Calculated properties

According to r²SCAN+rVV10, Pnma SrH2(100) on Fd-3m Si(110) has an ideal work of separation (W_sep) of 1.72 J/m^2, a minimum interfacial distance of 1.54 angstrom and an interface dipole potential step ΔV of -1.67 eV.
According to r²SCAN+rVV10, ZnIn2Se4 (100) [I-4] deposited on CaHI (001) [P4/nmm] has an ideal work of separation (W_sep) of 0.163 J/m^2, a minimum interfacial distance of 3.81 angstrom and an interface dipole potential step ΔV of 0.00265 eV.